Simulation summary

Ir_n (n = 5) on a fluorinated α-Al2O3(0001) slab with 15.3 bridging F per nm², lowest-energy structure found, unreacted with the surface by r2SCAN+rVV10 (remark: this method missed its lab check) → binding energy per atom against isolated adatoms (positive if bound) 3.50 eV, energy to detach one atom as an isolated adatom 4.47 eV, energy per atom relative to the bulk metal 3.82 eV, binding energy per atom against free atoms (positive if bound) 3.76 eV, energy to split into adsorbed clusters of 3 and 2 atoms 5.50 eV
Sb_6 cluster on α-cristobalite SiO2(101) (2.4 OSiMe3/nm², 2.4 OH/nm²), lowest-energy structure found, unreacted with the surface by PBEsol (remark: the same calculation in r2SCAN+rVV10 missed its lab check; an atom lies within the surface; may include a change of the surface itself; includes the cost of raising sunken adatoms to the surface) → binding energy per atom against isolated adatoms (positive if bound) 2.58 eV, energy to detach one atom as an isolated adatom 3.15 eV
W_6 on clean β-Si3N4(0001), lowest-energy structure found, unreacted with the surface by HSE06+D3(BJ)//r2SCAN+rVV10 (remark: the same calculation in r2SCAN+rVV10 missed its lab check; the intact adatom is only metastable; rests on an intact structure that is metastable against reacting with the surface; the program warned about an electronic state; the surface is metastable, as it has a lower form) → binding energy per atom against isolated adatoms (positive if bound) -0.34 eV
Cu_4/m-HfO2(-111) with 2.3 terminal OH/nm² and 2.3 bridging OH/nm², lowest-energy structure found, unreacted with the surface by PBEsol (remark: the same calculation in r2SCAN+rVV10 missed its lab check) → binding energy per atom against isolated adatoms (positive if bound) 1.29 eV
a 4-atom Rh cluster on Si(111), with one CH3 on each top Si atom, lowest form found, unreacted with the surface by HSE06+D3(BJ)//r2SCAN+rVV10 (remark: the same calculation in r2SCAN+rVV10 missed its lab check; may include a change of the surface itself; an atom lies within the surface; the lowest form lies wholly beneath the top layer; a much lower form may have been missed; the flat form isn't level) → binding energy per atom against isolated adatoms (positive if bound) 0.98 eV, binding energy per atom against free atoms (positive if bound) 5.22 eV, energy to split into adsorbed clusters of 2 and 2 atoms 2.02 eV